CuCrO(PO4) (C2/c) by PBE+U → theoretical density 4.31 g/cm3